Calculated properties

When C_i at the Σ5 (310)[001] STGB of CsCl-type RuAl (solute coverage of one atom per 0.84 nm²) is calculated with GGA-PBEsol (remark: not checked against measurements), the lowest segregation energy relative to an interstitial site in bulk RuAl (negative = favored) is -0.85 eV.